brookite titanium(IV) oxide (space group Pbca); r²SCAN; mean on site force constant (Ti) 319 N/m; mean on site force constant (O) 214 N/m
FeB4O7 (space group P2_1/m), at T = 300 K; r2SCAN+U; lattice thermal conductivity within one 100 nm grain (a) 6.9 W/(m K); lattice thermal conductivity within one 100 nm grain (b) 9.3 W/(m K); lattice thermal conductivity within one 100 nm grain (c) 7.1 W/(m K)
calcium cobalt silicide CaCo2Si2 (space group I4/mmm); r²SCAN; phonon energy below which half of the resistivity at 77 K lies 20 meV
titanium digermanide (space group P6_222); r²SCAN; thermal pressure at 300 K (a) 4.7 MPa/K; thermal pressure at 300 K (b) 4.7 MPa/K; thermal pressure at 300 K (c) 4.5 MPa/K
In2GeTe4 (space group I-42m), hole carriers; r2SCAN+SOC (remark: The undoped crystal's own electrons and holes change the coefficient by 10 μV/K or more up to 10¹⁹ per cm³ at 300 K, up to 10²⁰ at 600 K and up to 10²⁰ at 900 K, and the second set's often at heavier doping and lower temperature too. Those values, of which some even have their sign reversed, hang on the gap, and on giving electrons and holes the same relaxation time. r2SCAN usually makes a gap too narrow. HSE06 gives these bands a gap of 0.29 eV); Seebeck coefficient at 300 K (doping 1e+18 per cm³) -19 μV/K; Seebeck coefficient at 300 K (doping 1e+19 per cm³) 118 μV/K; Seebeck coefficient at 300 K (doping 1e+20 per cm³) 167 μV/K; Seebeck coefficient at 300 K (doping 1e+21 per cm³) 37 μV/K
RhF3 (space group R-3c), holes; r2SCAN+SOC (remark: The undoped crystal's own electrons and holes change the coefficient by 10 μV/K or more up to 10¹⁸ per cm³ at 900 K, and the second set's often at heavier doping and lower temperature too. Those values hang on the gap, and on giving electrons and holes the same relaxation time. r2SCAN usually makes a gap too narrow. HSE06 gives these bands a gap of 3.12 eV); Seebeck coefficient at 300 K (doping 1e+18 per cm³) 663 μV/K; Seebeck coefficient at 300 K (doping 1e+19 per cm³) 466 μV/K; Seebeck coefficient at 300 K (doping 1e+20 per cm³) 276 μV/K; Seebeck coefficient at 300 K (doping 1e+21 per cm³) 142 μV/K
lanthanum scandium sulfide LaSc3S6 (space group P2_1/m); r2SCAN+SOC (remark: The undoped crystal's own electrons and holes change the coefficient by 10 μV/K or more up to 10¹⁸ per cm³ at 900 K, and the second set's often at heavier doping and lower temperature too. Those values hang on the gap, and on giving electrons and holes the same relaxation time. r2SCAN usually makes a gap too narrow. HSE06 gives these bands a gap of 1.45 eV); undoped carriers of each sign (600 K) 4.9e+15 per cm³; undoped carriers of each sign (900 K) 2.1e+17 per cm³
C2H12ClNNa2O8P2 (space group P2_1/m); r2SCAN+rVV10; highest phonon frequency 3698 cm-1; highest longitudinal phonon frequency at gamma 3698 cm-1; mean phonon frequency 992 cm-1; Debye temperature of the mean phonon frequency 1903 K; widest phonon gap 908 cm-1; zero point energy 184.5 meV/atom
Ag5(PO4)F2 (space group Amm2), n-type conduction; HSE06+SOC; Seebeck coefficient at 900 K (doping 1e+18 per cm³) -536 μV/K; Seebeck coefficient at 900 K (doping 1e+19 per cm³) -339 μV/K; Seebeck coefficient at 900 K (doping 1e+20 per cm³) -157 μV/K
zinc phosphide Zn7P10 (space group Fdd2), n-type conduction; r2SCAN+SOC; Seebeck coefficient at 900 K (doping 1e+18 per cm³) -663 μV/K; Seebeck coefficient at 900 K (doping 1e+19 per cm³) -465 μV/K; Seebeck coefficient at 900 K (doping 1e+20 per cm³) -272 μV/K; Seebeck coefficient at 900 K (doping 1e+21 per cm³) -110 μV/K
Sn2GeF6 (space group P-1), electrons; HSE06+SOC; Seebeck coefficient at 900 K (doping 1e+18 per cm³) -677 μV/K; Seebeck coefficient at 900 K (doping 1e+19 per cm³) -479 μV/K; Seebeck coefficient at 900 K (doping 1e+20 per cm³) -284 μV/K; Seebeck coefficient at 900 K (doping 1e+21 per cm³) -108 μV/K
BaMg2Ge2 (space group I4/mmm), holes; HSE06+SOC; Seebeck coefficient at 900 K (doping 1e+18 per cm³) -15 μV/K; Seebeck coefficient at 900 K (doping 1e+19 per cm³) -14 μV/K; Seebeck coefficient at 900 K (doping 1e+20 per cm³) -9 μV/K; Seebeck coefficient at 900 K (doping 1e+21 per cm³) 31 μV/K
Yb2Ti2O7 (space group Fd-3m); r²SCAN; nearest neighbours (Ti–O) 1.95 Å; nearest neighbours (Yb–O) 2.17 Å
BaIn2Te2Se2 (space group Cccm), at T = 300 K; r2SCAN+rVV10; frequency below which heat is carried in 100 nm grains (50%) 33 cm-1; frequency below which heat is carried in 100 nm grains (90%) 89 cm-1
yttrium copper antimonide Y3Cu3Sb4 (space group I-43d), at T = 300 K; r²SCAN; frequency below which heat is carried in 100 nm grains (50%) 56 cm-1; frequency below which heat is carried in 100 nm grains (90%) 142 cm-1
magnesium beryllium aluminum oxide Mg3BeAl8O16 (space group P6_3mc); r²SCAN; highest polar longitudinal frequency 986 cm-1